Simulation summary

RPA+rSE@PBEsol//r2SCAN+rVV10 run on aniline adsorbed on amorphous SiO2 with 4.1 OH per nm², coverage 0.69 per nm², intact (remark: the same calculation in CCSD(T)-corrected RPA+rSE missed its lab check; one small patch, and a learned potential made the glass; the surface is metastable, as it has a lower form) finished: adsorption energy (negative if bound) = -1.03 eV